Calculated properties

We ran r2SCAN meta-GGA on trigonal Te in P3221 (remark: doubtful: the gap is so narrow that the bands may be crossed or inverted) and found that its computed lowest direct bandgap is 0.123 eV. In the lab, it shows a band gap of 0.34 eV (hexagonal).
We ran DFT-LDA on Mn2Co4GeSb in R-3m and found that its formation enthalpy is -0.09 eV/atom.
We ran DFT-LDA on AgInAsCl in P3m1 (under biaxial strain of +1% in the (0001) plane) (remark: without LO-TO splitting) and found that its highest-frequency Γ mode without LO–TO splitting is 240 1/cm.
When FeCu in I41/amd is calculated with MACE-MPA-0 (machine-learned potential), the lowest zone-center optical phonon frequency (negative if imaginary) is 150.5 1/cm.